DFT results

compound, case, theory, remark, ⁷¹Ga quadrupolar coupling constant C_Q [MHz]
low-density a-InGaZnO₄ model with ρ = 4.75 g·cm⁻³, "Ga atom (bonded to 4 O at 1.78 to 1.91 Å), pristine structure from quench run 8", LAK on r2SCAN geometries, such values missed their lab check; a learned potential made the glass, 27.1